At the DFT (r2SCAN) level, Mn on Al's site at the antiphase boundary on (112) in RuAl (Pm-3m) (with a shift of 1/2[11-1], after sliding sideways from the ideal structure) (remark: not checked against measurements) shows a ΔE_seg (site adjacent to the fault plane, nearest position, negative = segregation favored) of -0.208 eV. At the transition-state theory on optB88-vdW//r2SCAN+rVV10 level, the reaction C2H3O* → CH3* + CO* at a full inhibitor layer of acetic acid (bound by AcOH → C2H3O* + O* + ½ H2; 3.9 per nm²) on pristine Mo(110) (simulation cell cross-section 1.54 nm²) (remark: r2SCAN+rVV10 missed its lab check on layers' densities and losses) shows a forward activation energy from the Arrhenius equation at 250 °C of 1.27 eV, a log10 of the forward rate constant in s⁻¹ at 250 °C of 0.5 and a log10 of the site-normalized forward reaction rate in s⁻¹ at 250 °C, treating the reaction as irreversible of 0.5. At the LAK with a full core hole on r2SCAN geometries level, an O atom (neighbours Ga at 1.82 Å (which has 4 O), Ga at 1.86 Å (4 O), In at 2.23 Å (6 O)) in amorphous InGaZnO4 quenched at 3 K/ps (melt-quench model no. 4, without defects, 1 eV smearing, energy calibration from the experimental ZnO peak position) (remark: not checked against measurements; a learned potential made the glass) shows an O K-edge XAS peak cross-section (1st of 4 peaks) of 0.85 Mb, an O K-edge XAS intensity at the top of peak 2 of 4 (as a cross section) of 0.86 Mb, a σ_peak (O K-edge XAS, peak 3 of 4) of 0.87 Mb and an absolute height of the 4th of 4 oxygen K-edge XAS peaks of 0.35 Mb. At the r2SCAN+rVV10 level, pseudomorphic hafnium on a bare TiC (100) surface (3 ML) shows a vacuum level relative to the Fermi level of 4.29 eV, a shortest distance between the first layer and substrate C atoms of 2.27 Å, a Bader charge per atom in the first layer of 0.30 e, a top-layer spin magnetic moment per atom (Hirshfeld, absolute value) of 0.56 μ_B and a top-layer d-band center, εd − EF of 1.78 eV. According to HSE06+rVV10 on r2SCAN+rVV10 geometries, single Ir atom on unsupported 1H-phase MoTe2 monolayer with one substitutional O at an upper-face Te site (remark: the same calculation in r2SCAN+rVV10 missed its lab check; may not be converged) has an energy at the top of the pass-through barrier, relative to the atom far from the sheet of -3.26 eV and an energy of the penetration transition state referenced to the adatom on the pristine sheet of 0.11 eV. According to r2SCAN+rVV10, a short-circuited SrNbO3(001)/wurtzite Al0.67Sc0.33N(0001)/SrNbO3(001) capacitor with NbO2-terminated electrodes (8 cation planes thick, ordered alloy with zigzag chains of the rarer cation, cubic perovskite SrNbO3 strained to fit the film, abrupt single-domain model, polarity named as it started, at the interface that the polarization points toward) (remark: not checked against measurements; the film didn't stay uniform, so its phase and any polarization are only the starting ones) has an area-normalised count of contacts from film nitrogen to electrode niobium of 6.0 per nm², a shortest contact distance between film N and electrode Nb atoms of 2.30 Å, a ⟨d⟩ of N(film)–Nb(electrode) contacts of 2.46 Å, an area-normalised count of contacts from film aluminum to electrode niobium of 12.1 per nm², a shortest contact distance between film Al and electrode Nb atoms of 2.59 Å and a ⟨d⟩ of Al(film)–Nb(electrode) contacts of 2.85 Å. At the PBEsol + Boltzmann transport with a constant relaxation time level, Pd3TlH (Pm-3m) (r2SCAN structure) (remark: the same calculation in r2SCAN missed its lab check on Hall coefficients for a constant mean free path; the mean Hall coefficient's sign depends on the scattering that is assumed) shows an ordinary RH at 295 K (low-field limit, negative if electron-like) of -7.66 ×10⁻¹⁰ m³/C. According to HSE06 ΔSCF, a Ga atom (bonded to 1 O at 1.80 Å and 2 As at 2.42 to 2.50 Å; 0.0 Å from the defect's centre; 0.9 Å into the In0.5Ga0.5As from the interface) at a Ga dangling bond (backed by two As and one O) (charge +1; 0.9 Å into the In0.5Ga0.5As from the interface) in a stack of Al2O3 on cation-terminated In0.5Ga0.5As(001) (remark: atoms' shifts narrowly missed their lab check; one small model of the interface; the alloy is an ordered stand-in) has a Ga 2p CLS vs. the same atom with the defect absent of 1.24 eV. At the RPBE//rev-vdW-DF2 level, the elementary step CH2* + O* → CH* + OH* on Ir(111) (remark: not checked against measurements) shows a surface reaction energy ΔE, each adsorbate in its own cell of -0.47 eV. According to RPBE, interstitial H at the coincidence interface of tetragonal MoSi2(110) with Ti(0001) (interfacial solute density of one atom per 0.71 nm², 4:9 surface cells in coincidence at 0.1°, titanium layer strained by 2.8% and 2.5%) (remark: the same calculation in r2SCAN missed its lab check; an idealized interface, with no sites tried inside the Ti; the conductor would break within itself first) has a Rice-Wang embrittlement energy per solute atom, signed negative for embrittlers and positive for cohesion enhancers, solute ending up on the MoSi2 fracture surface of 0.31 eV. According to optB88-vdW//r2SCAN+rVV10, the reaction HfCpCl3 → HfCl3* + C5H5* (HfCpCl3 = trichloro(cyclopentadienyl)hafnium) at a full inhibitor layer of aniline (bound by aniline → C6H6N* + ½ H2; 5.4 per nm²) on bare Cu(111) (1.48 nm² cell) (remark: not checked against measurements; a surface atom is drawn up, over an unknown barrier; from a constrained structure, not a true saddle) has an energy of the transition state with respect to the separated reactants of 2.56 eV, a surface reaction barrier starting from the adsorbed state of 3.16 eV and an inhibitor-induced shift in transition-state energy (inhibited minus uninhibited surface, each at its best site) of 2.38 eV. According to DFT (r2SCAN), a substitutional Pd atom next to the H interstitial in diamond cubic Si (#227) (total magnetic moment 1 μB for q = 0 and 0 μB for q = -1) (remark: the spin is unsure; such energies were too low in their lab check) has a vertical optical transition energy for electron ionization at q = -1 of 0.30 eV, a vertical PL energy, valence band hole captured by the defect at q = -1 of 0.47 eV and a vertical photoionization energy for hole emission from charge state 0 of 0.75 eV. According to HSE06-D3//r2SCAN+rVV10, SiCl4 on the (101) surface of α-cristobalite SiO2 carrying 4.9 OCH3 groups per nm² (not dissociated, surface concentration 0.61E14 cm-2) (remark: not checked against measurements; distant slab atoms move, so it may depend on the cell's size; at best metastable, as a reacted form is lower in r2SCAN+rVV10) has an Ead (negative values indicate attraction to the surface) of -0.43 eV. At the r2SCAN with HSE06 band edges level, C on Zr's site in HfZrO4 (P21) (an ordered alloy, in the growth that favours it most, with chemical potentials relative to the elements of -1.89 eV for C and -9.04 eV for Zr) (remark: not checked against measurements) shows an E_form at the VBM (q = +4) of -0.75 eV, an E_form at the VBM (q = +3) of -0.13 eV, an E_form at the VBM (q = +2) of 0.54 eV, an E_form at the VBM (q = 0) of 2.11 eV, an E_form at the VBM (q = -1) of 6.87 eV and an E_form at the VBM (q = -2) of 10.15 eV. At the DFT (r2SCAN) level, a Na substitutional on In in bixbyite In2O3 (charge 0, on the In site with 6 O at 2.13 to 2.23 Å, atom: O with 1 O at 1.51 Å, 1 Na at 2.22 Å and 2 In at 2.29 to 2.32 Å, 2.2 Å from the defect) shows an O Bader charge q (ground state) of -0.73 e and a shift in the QTAIM atomic charge of O from its value in the defect-free crystal of 0.56 e. At the HISS + transition-state theory with a kT/h prefactor level, Si dangling bond back-bonded to two Si and one O near the HfSiO4/Si(001) interface (0.6 Å into the Si from interface 2, the lower (001) face of Si against HfSiO4, total charge +1, reaction: Si-H + H on an anion → bare Si + H2) (remark: one path at one site in one model; the reactants have a lower arrangement; the same calculation in HSE06 missed its lab check) shows an order of magnitude, log10(k/s⁻¹), of the forward rate with zero-point vibrational energy correction at 125 °C of 3.9 and an order of magnitude, log10(k/s⁻¹), of the forward rate with zero-point vibrational energy correction at 400 °C of 7.8. At the DFT (r2SCAN) level, W hopping between interstitial positions in tetragonal Ti2CN (#141) (ordered phase of the alloy) (remark: not checked against measurements) shows a migration energy along [100] of 1.12 eV, an Em (3D) of 1.30 eV, a dissolution energy of W at the rate-limiting saddle point (reference: bulk tungsten) of 11.84 eV, an E_int − E_min, with E_int for the true interstitial and E_min for the lowest-energy form, on a host site of 0.01 eV and a migration barrier for purely interstitial diffusion, without occupying a host lattice site of 1.29 eV. According to DFT (r2SCAN), a Ga atom (bonded to 4 O; 3.60 Å from the defect) at an O vacancy (charge +2; the missing O was bonded to 1 In, 1 Ga and 1 Zn; nearest metals Zn at 2.1 Å, Ga at 2.7 Å, In at 2.9 Å, Zn at 3.4 Å and Ga at 3.5 Å) in In-Ga-Zn oxide (amorphous, 1:2:1 metal atomic ratio) (remark: such values missed their lab check; a learned potential made the glass; includes a lasting rearrangement of the glass) has a gallium-71 quadrupolar coupling C_Q of 22.7 MHz and an EFG asymmetry parameter η of 0.20. According to ωB97M(2)//PBE0-D3(BJ), the gas-phase reaction IrCp(CO)(NCMe) → IrCp(CO) + MeCN (NCMe: acetonitrile) (remark: not checked against measurements; a ground state's spin is unsure) has a bond dissociation enthalpy (BDE) at 298 K of 172.1 kJ/mol. At the r2SCAN on r2SCAN+rVV10 geometries level, intact adsorbed AlHMe2 on Ru(0001)-(2×2) with 0.25 ML of O in hcp sites (areal coverage of 0.99 per square nanometer) (remark: partly dissociated, with a bond stretched by over 18%; at best metastable, as a reacted form is lower) shows a WF after adsorption of 5.17 eV. At the hybrid DFT (HSE06) level, H on O's site in alpha-Al2O3 (R-3c) (remark: the carriers may be the host's own; a further charge may be stable; this method missed its lab check) shows a maximum stable charge state, q_max of 1 e and a q_min (lowest stable charge state) of -1 e. At the DFT (r2SCAN) level, an O atom (bonded to 3 In and 1 Zn; to 2 In, 1 Ga and 1 Zn without the defect; 3.37 Å from the defect) at interstitial H (charge +1; as a hydroxyl; nearest metals Zn at 2.4 Å, Zn at 2.4 Å, In at 2.7 Å, In at 2.8 Å and In at 2.8 Å) in In-Ga-Zn oxide (amorphous, 2:1:3 metal atomic ratio) (remark: such values missed their lab check; a learned potential made the glass) shows a ¹⁷O quadrupole coupling C_Q (eQV_zz/h) of 1.49 MHz and an EFG asymmetry parameter η of 0.65. At the DFT (r2SCAN) level, Ag at the Cu(111)/bcc Ta(110) coincidence interface (interfacial solute density of one atom per 0.78 nm², 14:10 surface cells in coincidence at 10.2°, tantalum layer strained by 3.1% and -2.7%) (remark: not checked against measurements; an idealized interface, with no sites tried inside the Ta; the conductor would break within itself first) shows an impurity segregation energy at the cleaved Ta surface with respect to a substitutional site in the Cu bulk (negative values favour segregation) of -0.90 eV. At the PBE0-D3(BJ)//ωB97X-D3(BJ) level, the gas-phase ligand-exchange reaction SiHCl3 + SiH3N(CH3)2 → SiCl3N(CH3)2 + SiH4 (remark: not checked against measurements) shows a ΔH of reaction at 298 K of -32.0 kJ/mol.